Simulation summary

[SCAN] tetragonal Ca₅GaGe₂ in I4/mcm, neutral V_Ga, supercell size: 32 atoms: electronic density of states near the Fermi level (within about 0.4 eV) = 0.535 states/eV per atom
[DFT-HSE06] (1 0 0)-oriented tetragonal Mn₂Fe₅Al surface in I4/mmm, d_slab = 7.7 Å (remark: doubtful: it includes the strain energy of another functional's geometry): surface energy = 1.24 J m⁻²